HCl adsorbed on Si-terminated C49-TiSi2(021) (axes a < c < b) / detailed balance with unit sticking on r2SCAN+rVV10//rev-vdW-DF2 (remark: the same calculation in rev-vdW-DF2 missed its lab check on binding energies) / log10 of the desorption rate constant in s⁻¹ (200 °C): 11.9 / log10 of the desorption rate constant in s⁻¹ (300 °C): 12.2 / log10 of the desorption rate constant in s⁻¹ (400 °C): 12.5
elementary step *CH + *O → *C + *OH over Ir(211) / r2SCAN+rVV10//rev-vdW-DF2 (remark: not checked against measurements) / reaction energy (each species adsorbed separately): 0.24 eV
amorphous In-Ga-Zn-O (In:Ga:Zn = 1:1:2), Ga atom (bonded to 4 O; 3.00 Å from the defect) at interstitial H (charge -1; as a hydroxyl; nearest metals Zn at 2.4 Å, Ga at 2.6 Å, Ga at 2.7 Å, Zn at 3.0 Å and Ga at 3.0 Å) / DFT (r2SCAN) (remark: such values missed their lab check; a learned potential made the glass; metals trap two of the electrons, and in HSE06 such forms are almost never as stable as charge +1) / quadrupole coupling C_Q of ⁷¹Ga: -28.5 MHz / field-gradient asymmetry η: 0.76
In(acac)3 adsorbed on amorphous InGaZnO4 with 6.9 OH per nm², coverage 0.43 per nm², intact / r2SCAN+rVV10 (remark: partly dissociated, with a bond stretched by over 18%; one small patch, and a learned potential made the glass; the surface is metastable, as it has a lower form; a bond of the surface opens) / shortest bond from adsorbate In to surface O: 2.08 Å / shortest bond from adsorbate O to surface Ga: 1.90 Å / shortest hydrogen bond (O-H···O, from the surface's H to the acceptor): 1.69 Å / largest change in In-O bond length on adsorption: 0.595 Å / largest change in C-O bond length on adsorption: 0.036 Å / largest change in C-C bond length on adsorption: -0.020 Å
short-circuited metal-insulator-metal stack (metal: Al(111), insulator: wurtzite Al0.67Sc0.33N(0001)), 8 cation planes thick, ordered alloy with zigzag chains of the rarer cation, fcc Al strained to fit the film, abrupt single-domain model, with 1 N removed and 1 O added for each outermost cation at its top interface, at the bottom electrode / TASK on r2SCAN+rVV10 geometries (remark: the same calculation in r2SCAN+rVV10 missed its lab check; an electrode reconstructed; carriers spilled into the film in r2SCAN+rVV10, so barriers and fields reflect a pinned band edge, not the interface; includes any change in the interface's bonding) / change in the electron barrier on polarization switching (pointing away from the electrode minus toward it): -0.56 eV
gaseous IrHF, name: fluorohydridoiridium / ωB97M-V//ωB97X-D3(BJ) / Ir 6s share of the extra electron's orbital in the relaxed anion: 53 % / Ir 5d share of the extra electron's orbital in the relaxed anion: 44 % / root-mean-square radius of the extra electron's orbital in the relaxed anion: 1.6 Å
reaction Al(N(CH3)2)2(acac)* → Al(N(CH3)2)(acac)* + N(CH3)2* on Al-terminated θ-CuAl2(001), acac: acetylacetonate / harmonic transition-state theory on optB88-vdW//rev-vdW-DF2 (remark: the same calculation in rev-vdW-DF2 missed its lab check on barriers) / log10 of the forward rate constant in s⁻¹ (200 °C): 1.4 / log10 of the forward rate constant in s⁻¹ (300 °C): 3.6 / log10 of the forward rate constant in s⁻¹ (400 °C): 5.1 / log10 of the backward rate constant in s⁻¹ (300 °C, per site at unit coverages): 3.2 / log10 of the reaction probability per collision from the gas (300 °C): 0.0
cubic gallium(III) arsenide, complex of N replacing As and a Ga vacancy (N_As–V_Ga), charge -2, spin 1/2, about C1 symmetry, nucleus: As with 4 Ga at 2.45 to 2.50 Å, 7.71 Å from the atom with the most spin / r2SCAN on HSE06 geometries (remark: the isotropic part lacks core polarization; in a test radical the isotropic part was over 25% off the all-electron value) / isotropic ⁷⁵As hyperfine coupling a: 24.3 MHz / axial ⁷⁵As hyperfine coupling b (A∥ = a + 2b): 14.4 MHz